compound, space group, system, functional, result
CsCl-type TaW, -, -, DFT (r2SCAN), heat of formation -0.1 eV/atom
NbV, Pm-3m, -, PET-OMat-S (machine-learned potential), heat of formation 0.1 eV/atom
MoVC, "P3m1, #156", fixed TaVC cell, DFT (PBE), density of electronic states g(E) within roughly 0.2 eV on either side of the Fermi level 0.528 states/eV per atom; ⟨vF⟩ 4.267 10⁵ m/s
NbTa2CN2, "P-6m2, #187", fixed NbW2CN2 cell, DFT (PBEsol), bulk resistivity at room temperature 16 μΩ·cm